Calculated properties

When an atomically thin sheet of ZrTeS4 (space group P2/m, monoclinic) (4-layer slab) is calculated with r2SCAN+D3(BJ), the calculated E_g^dir is 1.300 eV.
We ran r2SCAN meta-GGA on KNaCdSnS4 (space group I-4, tetragonal) and found that its calculated E_g^dir is 2.474 eV.
We ran HSE03 on the (11-20) surface of RbAlPH (space group P63mc) (5.9 Å film) and found that its calculated E_g^dir is 1.662 eV.
We ran HISS+SOC on a (010)-oriented cesium tribromide surface (space group Pnma, orthorhombic) (16.4 Å slab) and found that its calculated E_g^dir is 3.703 eV.